Calculated properties

* In4NAs2Sb in I-42m, at 0.5 GPa: DFT-HSE06 calculated band gap 0.00 eV
* tetragonal intermetallic W$_3$Mo$_5$ in P4mm, with the lattice vectors of Ta$_3$Mo$_5$: HSEsol+SOC calculated band gap 0.00 eV